Simulation summary

With DFT-PBEsol, we obtain for PbSi₅CGe₅ [P3m1] a formation energy of 0.31 eV/atom. Calculations on ScMnIr₄ [F-43m] with DFT-PBEsol (remark: not the ground state) yield a formation energy of -0.22 eV/atom. Calculations on LaTiFe₂Ge₂ [P-3m1] with DFT-HSE06 (remark: doubtful: it includes the strain energy of another functional's geometry) yield a formation energy of -0.24 eV/atom. Calculations on Al₂Ti₂O₇ [Fd-3m] with N12 yield a formation energy of -2.47 eV/atom. With BEEF-vdW, we obtain for C₆H₂Al₂Cl₂O₄ [P-1] (remark: doubtful: it includes the strain energy of another functional's geometry) a formation energy of -0.94 eV/atom. Calculations on Co₅Al₄Pb [P4/mmm] with DFT-PBEsol yield a formation energy of -0.32 eV/atom. Calculations on W₃MoS₂Se₄Te₂ [P3m1] with DFT-r2SCAN (remark: doubtful: it includes the strain energy of another functional's geometry) yield a formation energy of -0.56 eV/atom. With DFT-PBEsol, we obtain for RaSrCaFeS₆ [F-43m] a formation energy of -1.16 eV/atom. Calculations on SbGaN₂ [R-3m] with RPA@r2SCAN yield a formation energy of 0.58 eV/atom. With SG4, we obtain for ZnPbTe2 [P4/mmm] a formation energy of -0.13 eV/atom. With rev-vdW-DF2, we obtain for Zr₃TiTe₈ [C2/m] a formation energy of -0.84 eV/atom. With DFT-r2SCAN, we obtain for Nb₂Fe₃Pt₃ [Pmmm] a formation energy of -0.35 eV/atom. Calculations on CaCoIn [Pnma] with DFT-PBEsol yield a formation energy of -0.05 eV/atom. With MACE-MPA-0 (machine-learned potential), we obtain for stillwellite-type strontium borophosphate a formation energy of -2.86 eV/atom. Calculations on CuIn5S4Se4 [P-42m] with DFT (LDA) (remark: doubtful: it includes the strain energy of another functional's geometry) yield a formation energy of -0.53 eV/atom. With r2SCAN+rVV10, we obtain for CuAgNi2Al2 [Amm2] a formation energy of -0.26 eV/atom. With DFT (LDA), we obtain for Sb2Al2NAs3 [P-4m2] a formation energy of 0.05 eV/atom. With DFT-r2SCAN, we obtain for silver aluminium sulfide [P3m1] a formation energy of -0.86 eV/atom. With MACE-MPA-0 (machine-learned potential), we obtain for Fe₃Ir [Immm] a formation energy of -0.02 eV/atom. With DFT-r2SCAN, we obtain for CoSnBr₆ [R-3] a formation energy of -0.76 eV/atom. Calculations on TiV₃C₂N₂ [P-6m2] with DFT-r2SCAN (remark: doubtful) yield a formation energy of -0.88 eV/atom. With DFT (LDA), we obtain for Ag₃BiSe₄ [Pc] (remark: doubtful: it includes the strain energy of another functional's geometry) a formation energy of 0.14 eV/atom. Calculations on CoNi [Pnma] with DFT-PBEsol yield a formation energy of -0.01 eV/atom. With DFT-r2SCAN, we obtain for CaMgCd₂Al₂ [P-3m1] a formation energy of -0.15 eV/atom.